Simulation summary

Q: What does DFT-r2SCAN give for a neutral Bi vacancy (site 2 of 2) in ScBi2FeO6 in R3 (30-atom cell)?
A: The net spin moment of the cell is 12 μB and the largest spin moment on one atom is 4.054 μB.

Task: estimate the DFT-r2SCAN result for a neutral H interstitial defect in ZrHfS2Se2 in P-3m1 (24-atom supercell) (remark: doubtful: the moment doesn't fit the electron count, so bands are partly filled on this k-mesh).
Answer: net spin moment of the cell 0.617 μB and largest spin moment on one atom 0.107 μB

Q: What does DFT-r2SCAN give for N substituting for O in scheelite SrWO4 in I41/a (1 in 16)?
A: The net spin moment of the cell is 1 μB and the largest spin moment on one atom is 0.551 μB.

Q: What does DFT-r2SCAN give for Zn substituting for Al (site 1 of 3) in GaAl3O6 in R3 (1 in 12)?
A: The net spin moment of the cell is 1 μB and the largest spin moment on one atom is 0.122 μB.

Q: What does DFT-PBEsol give for N substituting for O (site 3 of 4) in LaScSi2O7 in C2 (7.14% N)?
A: The net spin moment of the cell is 1 μB and the largest spin moment on one atom is 0.691 μB.

Q: What does WC give for S substituting for I (site 2 of 2) in Cs2SnBr3I3 in Fmm2 (S doping level: 16.7%)?
A: The net spin moment of the cell is 1 μB and the largest spin moment on one atom is 0.301 μB.

Q: What does DFT-HSE06 give for Ge substituting for P (site 2 of 4) in B2Al3P4As in R3m (site fraction 1/16) (remark: doubtful)?
A: The net spin moment of the cell is 0.000 μB and the largest spin moment on one atom is 0.000 μB.

Q: What does DFT-r2SCAN give for a neutral Nb vacancy in perovskite-type RbNbO3 in Amm2 (30-atom cell)?
A: The net spin moment of the cell is 1 μB and the largest spin moment on one atom is 0.338 μB.

Q: What does DFT-r2SCAN give for Al substituting for Sn (next to 2 S and 4 Se) in SnSSe in C2 (site fraction 1/8)?
A: The net spin moment of the cell is 0.992 μB and the largest spin moment on one atom is 0.146 μB.

Q: What does DFT-r2SCAN give for Cu substituting for Ag in silver chromium diselenide in R3m (site fraction 1/7)?
A: The net spin moment of the cell is 21 μB and the largest spin moment on one atom is 3.173 μB.

Task: estimate the DFT-PBE result for Zr substituting for Y in elpasolite Cs2NaYF6 in Fm-3m (1 in 4).
Answer: net spin moment of the cell 1 μB and largest spin moment on one atom 0.792 μB

Task: estimate the DFT-r2SCAN result for a neutral Fe vacancy in marcasite iron disulfide (48-atom supercell).
Answer: net spin moment of the cell 2 μB and largest spin moment on one atom 0.627 μB

Q: What does r2SCAN+rVV10 give for Nb substituting for Hf (next to 6 S) in ordered HfS1.5Se0.5 in P3m1 (1-in-8 doping, with -1.5% equibiaxial strain parallel to (0001)) (remark: doubtful: the moment doesn't fit the electron count, so bands are partly filled on this k-mesh)?
A: The net spin moment of the cell is 0.500 μB and the largest spin moment on one atom is 0.329 μB.

Task: estimate the DFT-PBE result for a neutral Ni vacancy in layered perovskite potassium tetrafluoronickelate(II) (28-atom supercell).
Answer: net spin moment of the cell 0.000 μB and largest spin moment on one atom 1.347 μB

Task: estimate the DFT-PBEsol result for Zn substituting for Tl in thallium hexafluorosilicate in Fm-3m (site fraction 1/8).
Answer: net spin moment of the cell 0.998 μB and largest spin moment on one atom 0.407 μB

Q: What does WC give for P substituting for O (next to 3 Ga) in In2GaAlO6 in P-6m2 (P doping level: 4.17%) (remark: doubtful: the moment doesn't fit the electron count, so bands are partly filled on this k-mesh)?
A: The net spin moment of the cell is 0.883 μB and the largest spin moment on one atom is 0.215 μB.

Task: estimate the PBE+D3(BJ) result for a neutral I vacancy in a sheet of BaBrI (36-atom supercell).
Answer: net spin moment of the cell 1 μB and largest spin moment on one atom 0.330 μB

Q: What does revPBE give for a neutral Al vacancy (site 2 of 3) in ScGaAl6N8 in C2/m (48-atom supercell) (remark: doubtful: the moment doesn't fit the electron count, so bands are partly filled on this k-mesh)?
A: The net spin moment of the cell is 1.13 μB and the largest spin moment on one atom is 0.232 μB.

Task: estimate the PBEsol+U result for Sb substituting for Si (site 1 of 2) in MgZnSi2O6 in R3 (1 in 8).
Answer: net spin moment of the cell 0.926 μB and largest spin moment on one atom 0.240 μB

Task: estimate the r2SCAN+rVV10 result for a neutral N vacancy in Li2MnN2 in P-3m1 (45-atom supercell).
Answer: net spin moment of the cell 27.98 μB and largest spin moment on one atom 3.265 μB

Task: estimate the DFT-PBE result for a neutral H interstitial in AlGaN2 in P3m1 (36-atom cell) (remark: doubtful).
Answer: net spin moment of the cell 0.926 μB

Q: What does DFT (LDA) give for a neutral Ge vacancy in alpha-quartz germanium dioxide (27-atom supercell)?
A: The net spin moment of the cell is 4 μB and the largest spin moment on one atom is 0.954 μB.

Q: What does DFT-r2SCAN give for a neutral Ge vacancy (site 2 of 5) in ordered Si0.5Ge0.5 in P1 (30-atom supercell) (remark: doubtful: a label or description may not fit the structure that was computed)?
A: The net spin moment of the cell is 0.167 μB and the largest spin moment on one atom is 0.053 μB.

Q: What does DFT-r2SCAN give for P substituting for O (site 4 of 12) in ordered W0.25Mo0.75O3 in Pm (P doping level: 8.33%)?
A: The net spin moment of the cell is 0.911 μB and the largest spin moment on one atom is 0.393 μB.